First-principles data

Formula  Space group  Theory  Plasma frequency ω$_{p}$ [eV]  r.m.s. Fermi speed [×10⁵ m/s]  ρ$_{0λ}$ product [×10⁻¹⁶ Ω m²]  Plasma frequency along the direction where it is lowest [eV]  Maximum plasma frequency [eV]  ρ × λ (best axis) [×10⁻¹⁶ Ω m²]
intermetallic Zr$_{5}$InGa$_{2}$  I4/mcm  r2SCAN meta-GGA  2.32  2.61  26.3  2.20  2.38  25.5
Y$_{3}$IrSi$_{3}$ (yttrium iridium silicide)  C2/m  r2SCAN meta-GGA  2.13  2.69  31.0  1.89  2.41  24.2
Sc$_{2}$PdO (scandium palladium oxide)  C2/m  r2SCAN meta-GGA  2.78  3.09  22.0  1.95  3.45  16.5
La2AlGe3  Pmm2  r2SCAN meta-GGA  3.68  4.82  19.0  2.86  4.14  16.2
intermetallic La$_{2}$Pd$_{3}$AuSn$_{2}$  P3m1  r2SCAN meta-GGA  4.06  4.94  17.0  2.79  4.56  14.4
Ca$_{6}$Al$_{2}$Sb (calcium aluminum antimonide)  Immm  r2SCAN meta-GGA  1.79  2.57  44.3  1.42  2.13  35.7
La2Ag4Ga3Sn  P-4m2  r2SCAN meta-GGA  4.78  6.13  14.0  4.08  5.09  12.5
Hf$_{4}$GaC$_{2}$P  P$\bar{6}$m2  r2SCAN meta-GGA  4.03  5.58  17.4  1.56  4.81  12.3
intermetallic Rh$_{2}$FeIn  P4/mmm  r2SCAN meta-GGA  2.88  3.71  24.0  2.71  3.21  20.2
intermetallic SrLa$_{2}$Mg$_{3}$  P4/mmm  r2SCAN meta-GGA  2.70  3.39  24.5  2.38  2.85  22.8
Sc3Ag2Au  P4/mmm  r2SCAN meta-GGA  5.24  5.72  10.6  4.92  5.39  9.82
intermetallic Sr$_{2}$RhCu$_{6}$Zn  C2/m  r2SCAN meta-GGA  3.33  4.55  22.6  2.43  3.74  18.7
intermetallic Y$_{2}$RuAg  P4/mmm  r2SCAN meta-GGA  5.20  6.57  12.1  5.13  5.24  11.6
Sc2CrAl3  P63/mmc  r2SCAN meta-GGA  2.35  3.64  35.3  2.19  2.43  32.2
Ti$_{2}$TlC (titanium thallium carbide)  P6$_{3}$/mmc  r2SCAN meta-GGA  3.56  5.17  20.9  1.69  4.19  15.2
intermetallic Y$_{3}$MgRh$_{8}$  R3m  r2SCAN meta-GGA  3.85  4.22  14.6  3.59  3.97  13.8